First-principles data

At the r²SCAN level, Re6P13 (R-3) shows a calculated band gap of 0.00 eV.
At the r²SCAN level, In2VZr3C2 (P3m1) shows a shear modulus of 87.9 GPa, a Young's modulus of 213 GPa, a Poisson ratio of 0.21, a density of 6.96 g/cm³, a hydrostatic bulk modulus of 122 GPa and a universal anisotropy index of 0.02.
At the r2SCAN+U+rVV10 level, KCdFeCl5 (C2/c) shows a nearest neighbours (Fe–Cl) of 2.31 Å, a nearest neighbours (Cd–Cl) of 2.51 Å and a nearest neighbours (K–Cl) of 3.08 Å.
At the r²SCAN level, InZr2HfC (P4/mmm) shows a shear modulus of 81.2 GPa, a Young's modulus of 205 GPa, a Poisson ratio of 0.26, a density of 8.63 g/cm³, a hydrostatic bulk modulus of 143 GPa and a universal anisotropy index of 0.17.
At the r²SCAN level, Rb3H6B (Cmc2_1) shows an energy above hull of 26 meV/atom, a cohesive energy of 2.59 eV/atom and a density of 2.32 g/cm³.
At the r²SCAN level, Al4MgO7 (C2/c) shows a shear modulus of 59.3 GPa, a Young's modulus of 156 GPa, a Poisson ratio of 0.32, a density of 3.00 g/cm³, a hydrostatic bulk modulus of 140 GPa and a universal anisotropy index of 1.2. In the lab, Al4MgO7 (spinel, Fd-3m) shows a density of 3.63 g/cm³ (synthetic, alumina-rich).
At the r²SCAN level, PdCaP (Pmc2_1) shows a permittivity at 633 nm (ε1) of 5.4 and a permittivity at 633 nm (ε2) of 14.
At the HSE level, C17H12ClNO5 (P-1) shows a calculated band gap of 3.68 eV.
At the r²SCAN level, Ca2ZnSnF8 (P2/m) shows a nearest neighbours (Zn–F) of 2.04 Å, a nearest neighbours (Ca–F) of 2.29 Å and a nearest neighbours (Sn–F) of 2.37 Å.
According to r2SCAN+rVV10, C14H17BF2N4 (P-1) has an electrons per atom (filled shells, N 2p) of 3.2, a band centre from the valence band top (filled shells, N 2p) of -5.87 eV, an electrons per atom (filled shells, F 2p) of 5.5 and a band centre from the valence band top (filled shells, F 2p) of -6.08 eV.
According to r²SCAN, RhAg2NaF6 (R-3) has a calculated band gap of 2.12 eV.
According to r²SCAN, Cr2DySi2 (I4/mmm) has a nearest neighbours (Si–Si) of 2.38 Å, a nearest neighbours (Cr–Si) of 2.48 Å and a nearest neighbours (Dy–Si) of 3.05 Å.
At the r²SCAN level, Hf4SiC2P (P-6m2) shows an absorption of a small sphere in water (400 to 700 nm) of 15 μm²/μm³ and an absorption of a small sphere in water (700 to 1350 nm) of 4.2 μm²/μm³.
According to r2SCAN+U, K3TiF6 (P-1) has an elastic constant (C44) of 17.1 GPa, an elastic constant (C55) of 16.7 GPa, an elastic constant (C66) of 12.6 GPa, an elastic constant (C14) of 3.9 GPa, an elastic constant (C15) of 2.1 GPa and an elastic constant (C16) of -5.1 GPa.
At the r2SCAN+rVV10 level, BiThTe (P4/nmm) shows a mean Bader basin volume (Bi) of 31.1 Å³, a mean Bader basin volume (Th) of 24.5 Å³ and a mean Bader basin volume (Te) of 37.6 Å³.
At the r²SCAN level, Y5GeSe4 (Immm) shows an elastic constant (C44) of 31.0 GPa, an elastic constant (C55) of 81.5 GPa and an elastic constant (C66) of 31.8 GPa.
At the r²SCAN level, ordered In1.75Ga0.25Sn (C2/m) shows a mean Bader basin volume (In) of 26.5 Å³, a mean Bader basin volume (Ga) of 22.8 Å³ and a mean Bader basin volume (Sn) of 30.8 Å³.
At the r²SCAN level, C15 Pt2Er shows a mean Bader charge (Er) of 1.68 e and a mean Bader charge (Pt) of -0.84 e.
According to r2SCAN+rVV10, BaIrGeBi (P4/nmm) has a nearest neighbours (Ir–Ge) of 2.49 Å, a nearest neighbours (Bi–Bi) of 3.05 Å and a nearest neighbours (Ba–Ge) of 3.45 Å.
At the r²SCAN level, In6PtBa (P4/mmm) shows a states at the Fermi level per eV per atom of its element (Ba 5d) of 0.35, a states at the Fermi level per eV per atom of its element (Pt 5d) of 0.13, a states at the Fermi level per eV per atom of its element (In 5s) of 0.044 and a states at the Fermi level per eV per atom of its element (In 5p) of 0.27.
At the r²SCAN level, Li8HgGa2 (R-3m) shows an absorption of a small sphere in water (400 to 700 nm) of 44 μm²/μm³ and an absorption of a small sphere in water (700 to 1350 nm) of 2.8 μm²/μm³.
At the r²SCAN level, Ga3Ni2Y2 (C2/m) shows an elastic constant (C11) of 139 GPa, an elastic constant (C12) of 79.9 GPa, an elastic constant (C13) of 61.1 GPa, an elastic constant (C22) of 175 GPa, an elastic constant (C23) of 86.2 GPa and an elastic constant (C33) of 159 GPa.
According to r²SCAN, Zn3PtY3Si2 (P-62m) has a volume of 19.2 Å³/atom.
At the r²SCAN level, SnRh2Y6 (Immm) shows a reflectance (450 nm) of 48 %, a reflectance (550 nm) of 52 %, a reflectance (633 nm) of 51 % and a reflectance (650 nm) of 51 %.